First-principles data

With r²SCAN+rVV10//rev-vdW-DF2, we obtain for the loss of one H atom from adsorbed CHCHCHC to the Al/Ru-terminated RuAl(110) surface, leaving CCHCHC* and H* (remark: not checked against measurements; the slab's lower magnetic state isn't used) a reaction energy (each species adsorbed separately) of -0.50 eV. Calculations on a surface Mg atom (bonded to 5 O, and to Cl of the adsorbate; 0.1 Å above the adsorbate-free surface's top heavy atom; one of 3 alike) beside intact adsorbed SiHCl3 on bare MgO(100) surface (coverage 0.71 per nm²) with HSE06 ΔSCF on r²SCAN+rVV10 geometries (remark: its lab check passed, but had no case like this; its calibration, in a metal, may not carry over; a bond of the surface opens) yield a core-level Mg 2p3/2 binding energy (from the vacuum level of the adsorbate-free surface, calibrated to one measured line) of 53.94 eV. Calculations on Hf₀.₅Zr₀.₅O₂ + 3.12 at.% Sr (cation basis), orthorhombic Pbca, antipolar, with 1.56% of O sites empty to balance the dopant charge (clamped to the polar phase's (001) plane at -1% biaxial strain, in its own lowest orientation, one quasi-random Zr16Hf15SrO63 cell) with r²SCAN+rVV10 yield an effective coordination number of Sr of 6.3, a mean bond length of Sr of 2.446 Å, an effective coordination number of Hf of 6.7, a mean bond length of Hf of 2.122 Å, an effective coordination number of Zr of 6.7 and a mean bond length of Zr of 2.141 Å. With LDA on r²SCAN+rVV10 geometries, we obtain for a freestanding rutile-type TiO₂ (P42/mnm) nanosheet with (110) faces and a thickness of 6 cation layers (2×1 cell, bare, doped with 2 Lu for Ti and 1 O vacancy per 38 Å² cell, dopants in the outermost cation layer) (remark: the same calculation in r2SCAN+rVV10 missed its lab check) a segregation energy from the film's middle (negative if favorable) of -0.587 eV per Lu. With ωB97X-D3(BJ), we obtain for the transition state for the insertion reaction SiH(CH₃)₃ + GeH₂ → CH₃Si(CH₃)₂GeH₃ in the gas phase (singlet path) a Si-H distance (breaking bond) of 1.81 Å, a Si-H Mayer bond order (breaking bond) of 0.36, a Si-Ge distance (forming bond) of 2.45 Å, a Si-Ge Mayer bond order (forming bond) of 0.75, a Ge-H distance (forming bond) of 1.69 Å and a Ge-H Mayer bond order (forming bond) of 0.59. With r²SCAN-D4//ωB97X-D3(BJ), we obtain for the oxidative addition of HI to Rh(hfac)(CO)₂ in the gas phase, giving RhH(hfac)I(CO)₂ (hfac: hexafluoroacetylacetonate) (remark: the same calculation in ωB97M-V missed its lab check on activation energies) an activation enthalpy at 298 K (from separated reactants, singlet path) of 16.7 kJ/mol. With rev-vdW-DF2, we obtain for an ordered monolayer of the thiol C11H25NS (R-SH → RS* + H*, R = 11-aminoundecyl, H* on a surface anion) on bare AlN(101̄0) surface (2.59 molecules per nm², 2 per cell) (remark: this kind of calculation missed its lab check) a monolayer thickness (from the uncoated surface's top atom to the molecules', not counting H) of 8.9 Å. Calculations on Ni(dmap)2 adsorbed on Ni/Si-terminated NiSi(111) (dmap: 1-dimethylamino-2-propoxide) with optB88-vdW//rev-vdW-DF2 (remark: the same calculation in rev-vdW-DF2 missed its lab check; some starts fell apart, so it may be short-lived) yield an adsorption energy (negative if bound) of -4.87 eV and a formation energy (against Ni(s), CH4(g), H2O(g), NH3(g) and H2(g)) of 4.69 eV. With r²SCAN on r²SCAN+rVV10 geometries, we obtain for an Al atom (in AlCl2; bonded to 2 Cl, and to 2 Pt of the surface) of the adsorbed product of the step AlCl3 → AlCl2* + Cl* on bare Pt(111) (coverage 0.94 per nm²) (remark: the program warned about the relaxation's electronic state; the product may have lower forms) a Bader charge of Al (ground state) of 2.25 e, a Bader charge of Al (with the core hole, counting its charge) of 1.87 e and an adsorbate's gain of Bader electrons with the core hole (which overstates the charge transfer) of 1.20. With r²SCAN+rVV10, we obtain for the etch step (*N)2(*NH)SiH + HF(g) + NH3(g) → (*N)2(*NH)SiF + H2(g) + NH3(g) (HF replacing H, with NH3 as the proton's relay) on β-Si₃N₄(0001) with surface Si-H and NH densities of 6.0 and 6.0 nm⁻² (1.50 nm² cell) (remark: the saddle covers only part of the step) a zero-point correction to the activation barrier (from the adsorbed state) of -0.02 eV and a zero-point correction to the transition-state energy (relative to the separated reactants) of 0.14 eV. With r²SCAN+rVV10, we obtain for a gain peak (mostly the rock of CH3 bonded to N; the lower in wavenumber of 2 such) in the infrared difference spectrum (after less before, reacting groups only, field normal to the surface, 20 cm-1 line width) of the step SiMe3(NMe2) → SiMe3* + NMe2* on bare GaAs(110) surface (1.4 nm² cell) (remark: the product may have lower forms) a harmonic wavenumber of 1141 cm-1. Calculations on an Ir dopant on a Zn site in wurtzite ZnO (space group No. 186) (charge 0, spin 3/2, about C3v symmetry) with r²SCAN on HSE06 geometries yield a net spin on all the Ir atoms of 2.21 electrons, a net spin on all the O atoms of 0.69 electrons and a net spin on all the Zn atoms of 0.10 electrons. With r²SCAN on HSE06 geometries, we obtain for a Zr dopant on an Al site next to a Zn dopant on an Al site in sapphire (Al₂O₃) (charge +1, spin 1/2, about C1 symmetry, nucleus: O with 3 Al at 1.86 to 1.94 Å and 1 Zn at 2.20 Å, 2.7 Å from the atom with the most spin) a quadrupole coupling eQVzz/h of ¹⁷O of 2.39 MHz and a net spin on the atom (in its Voronoi cell) of 0.029 electrons. Calculations on the reaction Bi (adatom) + As (top layer) → Bi (top layer) + As (adatom) (an adatom's exchange into the top layer) on clean InAs (110) (1.57 nm² cell) with transition-state theory on RPBE//r²SCAN+rVV10 (remark: not checked against measurements) yield a log10 of the rate constant of crossing the barrier in s⁻¹ (400 °C) of 7.1, a log10 of the rate constant of crossing the barrier in s⁻¹ (550 °C) of 8.1 and a log10 of the rate constant of crossing the barrier in s⁻¹ (700 °C) of 8.8. With DD-r²SCAN, we obtain for the F interstitial next to Pt on a lattice site in diamond cubic Si (space group No. 227) (net spin 1 μB at charge 0 and 0 μB at charge -1, in a metastable form at charge 0) (remark: such values missed their lab check) a vertical emission energy if radiative (electron capture at charge 0) of 0.50 eV, a vertical photoionization energy (electron release from charge -1) of 0.76 eV, a vertical emission energy if radiative (hole capture at charge -1) of 0.39 eV and a vertical photoionization energy (hole release from charge 0) of 0.65 eV. Calculations on the hydrogen interstitial (H_i) in the vicinity of the monolayer WSe₂/a-HfO₂ interface (0.4 Å into the monolayer WSe2 from interface 2, bonded to 1 O at charge +1, bonded to 1 Hf at charge -1) with TASK (remark: one site in one model; shallow levels aren't counted; its depth differs with its charge) yield a stable charge across the gap of monolayer WSe2 of 1 e. Calculations on a Fe dopant on a Ni site in Ni₂Si (space group No. 62) (the lowest of the inequivalent sites, rich limits set by the pure elements or spontaneous vacancies, ignoring other compounds) with DFT-r2SCAN (remark: not checked against measurements) yield a solution energy (Ni-rich, Fe from bulk Fe) of 0.64 eV and a solution energy (Si-rich, Fe from bulk Fe) of -0.15 eV. With r²SCAN + one-dimensional multiphonon theory with HSE06 coupling, we obtain for an O vacancy next to a Zr dopant on a Ga site in beta-Ga₂O₃ (on the Ga site with 6 O neighbours at a mean 2.00 Å and the O site with 3 Ga neighbours at a mean 1.87 Å, net spin 1 μB at charge +2 and 0 μB at charge +1, in a metastable form at charge +2) (remark: one charge is never the lowest (negative U); the pair isn't bound at some charges; the host also self-traps holes; from an extrapolated curve; the repulsion is overstated; such values missed their lab check badly, and real capture can be far faster) a direct multiphonon capture cross-section at 300 K (hole capture at charge +1) of 5.2e-21 cm². Calculations on interstitial H in amorphous In-Sn oxide (In:Sn = 5:1) (charge -1, as a hydroxyl whose O is bonded to In at 2.23 Å, In at 2.25 Å, In at 2.47 Å, with the next O 1.75 Å from H) with DFT-r2SCAN (remark: a learned potential made the glass; this method's wavenumbers just missed their lab check) yield a harmonic O-H stretch wavenumber of 3274 cm-1, a O-H bond length of 0.988 Å and a Bader charge of H of 0.61 e. With rev-vdW-DF2, we obtain for Sc in place of one Zr atom 4.6 Å below the Si-terminated ZrSi2(021) surface (axes c < a < b) a height of Sc above the clean surface's top atoms of -4.63 Å, a displacement of Sc from the lattice site of 0.02 Å, a distance from Sc to the nearest Si of 2.70 Å, a Bader charge of Sc of 1.31 e and a largest displacement of a host atom of 0.02 Å. With DFT-r2SCAN, we obtain for a single Y atom inserted into the a-Si:H network at 10 at.% H (charge +1, mean over cells) (remark: a learned potential made the glass; a saddle is unconfirmed) a net spin moment (at the transition state of migration) of 0.0 μB, a distance from Y to its nearest atom (at the transition state of migration) of 2.58 Å and a strain energy of the glass (at the transition state of migration) of 2.53 eV. With DFT-HSE06, we obtain for interstitial H near the HfO₂/In-terminated InP(001) interface (6.2 Å into the InP from interface 2, the lower cation-terminated (001) face of InP against HfO2, bonded to 1 P at charge +1, bonded to 1 In at charge -1, Fermi level at the VBM of InP, against H2 molecules) (remark: one site in one model; not checked against measurements) a formation energy (charge 0) of 1.68 eV. Calculations on an added Ga atom (bonded to 3 Ga at 2.39 to 2.54 Å and 1 Al at 2.56 Å; 4.9 Å into the Al0.25Ga0.75As from the interface) at Ga on As's site (charge 0; spin moment 2 μB; 4.9 Å into the Al0.25Ga0.75As from the interface) in a stack of fully strained Al₀.₂₅Ga₀.₇₅As epilayer on GaAs(001) with DFT-HSE06 (remark: one small model of the interface; the alloy is an ordered stand-in) yield an intrinsic-atomic-orbital (IAO) charge of Ga (ground state) of -0.21 e. With DFT-PBEsol, we obtain for wurtzite GaN alloyed with Be and Zr at 16.7% and 16.7% of the cation sites, respectively (stress-free, one quasi-random Ga32Be8Zr8N48 cell, lowest unconstrained path found for polarization reversal in 48 formula units) (remark: not checked against measurements) a switching barrier of 71.6 meV per formula unit. With DFT-r2SCAN, we obtain for the H interstitial next to a Te vacancy in ZnTe (space group No. 216) (charge +1, C2v symmetry, atom: the defect's H, with 2 Zn as neighbours) a single-atom (Einstein) wavenumber (stiffest axis, with all other atoms held) of 1086 cm-1, a single-atom (Einstein) wavenumber (middle axis, with all other atoms held) of 726 cm-1 and a single-atom (Einstein) wavenumber (softest axis, with all other atoms held) of 610 cm-1. Calculations on an O atom (of a hydroxyl; neighbours Ga at 1.89 Å (which has 4 O), Zn at 2.10 Å (3 O), Zn at 2.44 Å (5 O); H at 0.995 Å; 1.0 Å from the defect) at an O vacancy holding two H (charge +2; as one H on metal and a hydroxyl; the missing O was bonded to 4 Zn; nearest metals Zn at 1.9 Å, Zn at 2.0 Å, Zn at 2.4 Å, Zn at 2.7 Å and Zn at 3.5 Å) in amorphous Ga-Zn oxide (Ga:Zn = 1:5) with HSE06 ΔSCF on r²SCAN geometries (remark: a learned potential made the glass; without the cell's charged background, about 0.2 eV higher per unit of positive charge) yield a core-level O 1s binding-energy shift (relative to its element's mean in the defect-free film) of 1.60 eV. With G0W0@ωB97X-D3(BJ)//ωB97X-D3(BJ), we obtain for gaseous MoF3Cl2 (name: dichlorotrifluoromolybdenum) (remark: not checked against measurements) a binding energy of occupied level 19 (counted from the highest, with levels of like energy grouped) of 25.2 eV, a binding energy of occupied level 20 (counted from the highest, with levels of like energy grouped) of 26.0 eV, a binding energy of occupied level 21 (counted from the highest, with levels of like energy grouped) of 35.8 eV and a binding energy of occupied level 22 (counted from the highest, with levels of like energy grouped) of 37.3 eV. With DFT-HSE06, we obtain for a S dopant on an O site next to a C dopant on an O site in α-quartz SiO₂ (charge +1, spin 1/2, about C1 symmetry, nucleus: S with 1 C at 1.76 Å and 2 Si at 2.18 to 2.27 Å, part of the defect, 1.76 Å from the atom with the most spin) a net spin on the atom (in its Voronoi cell) of 0.096 electrons, a net s spin on the atom (in its PAW sphere) of 0.006 electrons, a net p spin on the atom (in its PAW sphere) of 0.028 electrons and a net d spin on the atom (in its PAW sphere) of 0.020 electrons. Calculations on a Zn atom (with a share of the trapped electrons; neighbours O at 1.91 and 1.97 Å; nearest metal Ga at 2.41 Å; 2.61 Å from the defect) at interstitial H (charge -1; as a hydroxyl; nearest metals Zn at 2.4 Å, Ga at 2.5 Å, Ga at 2.6 Å, Zn at 2.6 Å and Ga at 2.9 Å) in amorphous gallium zinc oxide with an atomic Ga:Zn ratio of 1:1 with DFT-r2SCAN (remark: not checked against measurements; a learned potential made the glass; metals trap two of the electrons; without the cell's charged background, about 0.2 eV higher per unit of positive charge; with the core hole its sign may differ) yield an initial-state Zn 1s binding-energy shift (relative to its element's mean in the defect-free film) of 0.73 eV and an initial-state Zn 1s binding-energy shift (relative to the same atom without the defect) of 1.05 eV. Calculations on the gas-phase oxidative addition TaHCp2 + NH3 → TaH2(NH2)Cp2 with ωB97X-D3(BJ) yield a reaction entropy at 298 K and 1 bar of -169.1 J/(mol K) and a zero-point contribution to the reaction enthalpy of 9.8 kJ/mol. With DFT-r2SCAN, we obtain for Al-site Pd at the symmetric tilt grain boundary with (112) boundary plane and [11̄0] tilt axis in θ-CuAl₂ (substituting on the most open Al site, one solute atom per 0.83 nm²) (remark: not checked against measurements) a segregation energy from a substitutional site in bulk CuAl2 (negative if bound) of -0.44 eV. With HSE06 on r²SCAN geometries, we obtain for an In atom (bonded to 5 O; 3.97 Å from the defect) (the higher in coupling of 2 such) at an O vacancy holding one H (charge +1; as H on metal; the missing O was bonded to 3 In and 1 Zn; nearest metals In at 1.8 Å, In at 2.0 Å, Zn at 2.2 Å, In at 2.4 Å and In at 3.4 Å) in amorphous indium zinc oxide with an atomic In:Zn ratio of 5:1 (remark: such values missed their lab check, which had only other elements; a learned potential made the glass; includes a lasting rearrangement of the glass) a quadrupole coupling C_Q of ¹¹⁵In of 223 MHz.